Formula	Case	Theory	Remark	log10 of the site-normalised net rate (s⁻¹) at 150 °C, parallel reactions not considered	log10 of the site-normalised net rate (s⁻¹) at 250 °C, parallel reactions not considered	log10 of the site-normalised net rate (s⁻¹) at 350 °C, parallel reactions not considered
hydroxylated monoclinic HfO2(-111), with 2.3 terminal OH and 2.3 bridging OH per nm²	reaction [C4H9S]* + HfCl4 → Cl* + [C4H9S]HfCl3 at a full inhibitor layer of butanethiol (bound by BuSH + OH* → C4H9S* + H2O; 3.8 per nm²), less one molecule per cell,, 1.31 nm² cell, gas at 10 Pa	transition-state theory on r²SCAN+rVV10	not checked against measurements; no saddle was found; the adsorbed product is only the whole precursor, with a bridging ligand; the products lie above the transition state; with estimated vibrations	-9.4	-3.6	0.3